Calculated properties

When an In atom (bonded to 5 O at 2.05 to 2.45 Å) in amorphous In-Ga-Zn oxide (In:Ga:Zn = 3:1:2) (defect-free, quenched sample 7) is calculated with r2SCAN with semicore states (remark: such values missed their lab check, which had only other elements; a learned potential made the glass), the C_Q(¹¹⁵In) is -341 MHz.
We ran HSE06 on r2SCAN geometries on an In atom (bonded to 6 O at 2.07 to 2.28 Å) (the higher in coupling of 2 such) in amorphous In2O3 (defect-free, quenched sample 2) (remark: such values missed their lab check, which had only other elements; a learned potential made the glass) and found that its C_Q(¹¹⁵In) is 185 MHz.
We ran r2SCAN on an In atom (bonded to 5 O; 3.19 Å from the defect) at interstitial H (charge +1; as a hydroxyl; nearest metals Zn at 2.2 Å, In at 2.6 Å, In at 2.7 Å, In at 2.8 Å and In at 2.9 Å) in amorphous 10:1:1 indium-gallium-zinc oxide (remark: such values missed their lab check, which had only other elements; a learned potential made the glass) and found that its C_Q(¹¹⁵In) is -323 MHz and its electric field gradient asymmetry parameter is 0.09.
When an In atom (bonded to 5 O; 3.64 Å from the defect) at an O vacancy holding two H (charge +2; as one H on metal and a hydroxyl; the missing O was bonded to 1 In, 1 Ga and 1 Zn; nearest metals Ga at 1.6 Å, Zn at 2.0 Å, Zn at 3.0 Å, In at 3.0 Å and In at 3.6 Å) in low-density amorphous InGaZnO4 (5.24 g/cm³) is calculated with LAK on r2SCAN geometries (remark: such values missed their lab check, which had only other elements; a learned potential made the glass), the C_Q(¹¹⁵In) is 247 MHz.
When an In atom (bonded to 5 O at 2.04 to 2.19 Å) in amorphous In-Ga-Zn oxide (In:Ga:Zn = 2:2:1) (defect-free, quenched sample 6) is calculated with LAK on r2SCAN geometries (remark: such values missed their lab check, which had only other elements; a learned potential made the glass; the sign means little, as η is near 1), the C_Q(¹¹⁵In) is -225 MHz.
We ran LAK on r2SCAN geometries on an In atom (bonded to 6 O; 2.72 Å from the defect) at interstitial H (charge -1; as a hydroxyl; nearest metals Ga at 2.5 Å, In at 2.6 Å, Ga at 2.7 Å, In at 2.7 Å and In at 3.5 Å) in amorphous In-Ga mixed oxide with a molar In-to-Ga ratio of 1:2 (remark: such values missed their lab check, which had only other elements; a learned potential made the glass; metals trap two of the electrons, and in HSE06 such forms are almost never as stable as charge +1; includes a lasting rearrangement of the glass) and found that its C_Q(¹¹⁵In) is -172 MHz.
We ran LAK on r2SCAN geometries on an In atom (bonded to 6 O at 2.10 to 2.34 Å) in amorphous In-Ga-Zn oxide (In:Ga:Zn = 2:1:1) (defect-free, quenched sample 2) (remark: such values missed their lab check, which had only other elements; a learned potential made the glass) and found that its C_Q(¹¹⁵In) is -100 MHz.
When an In atom (bonded to 4 O and 1 H; to 5 O without the defect; 1.87 Å from the defect) at an O vacancy holding one H (charge +1; as H on metal; the missing O was bonded to 1 In, 1 Ga and 2 Zn; nearest metals Ga at 1.8 Å, Zn at 2.0 Å, In at 2.1 Å, Zn at 2.7 Å and Zn at 3.0 Å) in amorphous 5:1:6 indium-gallium-zinc oxide is calculated with HSE06 on r2SCAN geometries (remark: such values missed their lab check, which had only other elements; a learned potential made the glass), the C_Q(¹¹⁵In) is -182 MHz.
We ran HSE06 on r2SCAN geometries on an In atom (bonded to 6 O; 2.77 Å from the defect) at interstitial H (charge -1; as a hydroxyl; nearest metals In at 2.7 Å, In at 2.7 Å, In at 2.7 Å, In at 2.8 Å and In at 2.9 Å) in amorphous In-Ga mixed oxide with a molar In-to-Ga ratio of 3:1 (remark: such values missed their lab check, which had only other elements; a learned potential made the glass; it may ionize in a larger cell; metals trap two of the electrons, and in HSE06 such forms are almost never as stable as charge +1; the sign means little, as η is near 1) and found that its C_Q(¹¹⁵In) is -193 MHz.
When an In atom (bonded to 6 O; 3.75 Å from the defect) at interstitial H (charge +1; as a hydroxyl; nearest metals Ga at 2.4 Å, Zn at 2.8 Å, In at 2.8 Å, In at 3.4 Å and In at 3.5 Å) in amorphous 2:3:1 indium-gallium-zinc oxide is calculated with LAK on r2SCAN geometries (remark: such values missed their lab check, which had only other elements; a learned potential made the glass), the C_Q(¹¹⁵In) is -306 MHz.
We ran LAK on r2SCAN geometries on an In atom (bonded to 4 O and 1 H; to 5 O without the defect; 2.14 Å from the defect) at interstitial H (charge -1; as H on metal; nearest metals In at 1.7 Å, In at 2.1 Å, In at 3.1 Å, In at 3.5 Å and Ga at 4.0 Å) in amorphous 3:1:1 indium-gallium-zinc oxide (remark: such values missed their lab check, which had only other elements; a learned potential made the glass; usually not the lowest form at this charge; includes a lasting rearrangement of the glass) and found that its C_Q(¹¹⁵In) is 210 MHz.
We ran r2SCAN with semicore states on an In atom (bonded to 5 O at 2.08 to 2.21 Å) in amorphous 4:2:3 indium-gallium-zinc oxide (pristine, quenched model 2) (remark: such values missed their lab check, which had only other elements; a learned potential made the glass) and found that its C_Q(¹¹⁵In) is 332 MHz.
When an In atom (bonded to 6 O; 3.87 Å from the defect) at an O vacancy (charge +2; the missing O was bonded to 2 In and 2 Zn; nearest metals In at 2.0 Å, Zn at 2.4 Å, In at 2.7 Å, Zn at 2.8 Å and In at 3.4 Å) in amorphous In-Ga-Zn oxide (In:Ga:Zn = 4:1:1) is calculated with HSE06 on r2SCAN geometries (remark: such values missed their lab check, which had only other elements; a learned potential made the glass; includes a lasting rearrangement of the glass), the C_Q(¹¹⁵In) is 120 MHz.
We ran r2SCAN on an In atom (bonded to 6 O at 2.03 to 2.46 Å) in amorphous In-Zn mixed oxide with a molar In-to-Zn ratio of 5:1 (pristine, quenched model 2) (remark: such values missed their lab check, which had only other elements; a learned potential made the glass) and found that its C_Q(¹¹⁵In) is -344 MHz and its electric field gradient asymmetry parameter is 0.19.
We ran LAK on r2SCAN geometries on an In atom (bonded to 5 O; to 6 O without the defect; 3.67 Å from the defect) at an O vacancy holding two H (charge 0; as two H on metals; the missing O was bonded to 1 In, 1 Ga and 2 Zn; nearest metals Ga at 1.8 Å, Zn at 1.8 Å, Zn at 2.5 Å, In at 2.9 Å and Zn at 3.5 Å) in amorphous 1:3:6 indium-gallium-zinc oxide (remark: such values missed their lab check, which had only other elements; a learned potential made the glass; includes a lasting rearrangement of the glass) and found that its C_Q(¹¹⁵In) is 249 MHz.
When an In atom (bonded to 5 O at 2.09 to 2.35 Å) in amorphous 3:2:1 indium-gallium-zinc oxide (pristine, quenched model 2) is calculated with LAK on r2SCAN geometries (remark: such values missed their lab check, which had only other elements; a learned potential made the glass), the C_Q(¹¹⁵In) is 82 MHz.
We ran HSE06 on r2SCAN geometries on an In atom (bonded to 5 O and 1 H; to 6 O without the defect; 2.26 Å from the defect) at an O vacancy holding two H (charge +2; as one H on metal and a hydroxyl; the missing O was bonded to 2 In and 1 Ga; nearest metals Ga at 1.9 Å, In at 2.3 Å, In at 2.3 Å, Ga at 3.6 Å and In at 3.7 Å) in amorphous In-Ga mixed oxide with a molar In-to-Ga ratio of 1:1 (remark: such values missed their lab check, which had only other elements; a learned potential made the glass) and found that its C_Q(¹¹⁵In) is -112 MHz.
We ran LAK on r2SCAN geometries on an In atom (bonded to 6 O; 3.50 Å from the defect) at an O vacancy (charge +2; the missing O was bonded to 1 In, 1 Ga and 1 Zn; nearest metals In at 2.3 Å, Zn at 2.5 Å, Ga at 2.7 Å, In at 3.4 Å and In at 3.5 Å) in amorphous 1:1:4 indium-gallium-zinc oxide (remark: such values missed their lab check, which had only other elements; a learned potential made the glass) and found that its C_Q(¹¹⁵In) is 105 MHz.
When an In atom (bonded to 5 O at 2.08 to 2.20 Å) in amorphous In-Ga mixed oxide with a molar In-to-Ga ratio of 1:5 (pristine, quenched model 1) is calculated with r2SCAN with semicore states (remark: such values missed their lab check, which had only other elements; a learned potential made the glass), the C_Q(¹¹⁵In) is 353 MHz.
We ran LAK on r2SCAN geometries on an In atom (bonded to 6 O; 2.86 Å from the defect) at interstitial H (charge +1; as a hydroxyl; nearest metals Ga at 2.4 Å, Zn at 2.6 Å, In at 2.6 Å, Ga at 2.7 Å and Zn at 2.9 Å) in amorphous 1:3:2 indium-gallium-zinc oxide (remark: such values missed their lab check, which had only other elements; a learned potential made the glass) and found that its C_Q(¹¹⁵In) is 316 MHz.
We ran r2SCAN on an In atom (bonded to 4 O and 1 H; to 5 O without the defect; 2.10 Å from the defect) at an O vacancy holding one H (charge +1; as H on metal; the missing O was bonded to 3 In; nearest metals In at 2.1 Å, In at 2.1 Å, In at 2.6 Å, In at 3.3 Å and Zn at 3.5 Å) in amorphous 2:1:2 indium-gallium-zinc oxide (remark: such values missed their lab check, which had only other elements; a learned potential made the glass; the sign means little, as η is near 1) and found that its C_Q(¹¹⁵In) is 110 MHz and its electric field gradient asymmetry parameter is 0.94.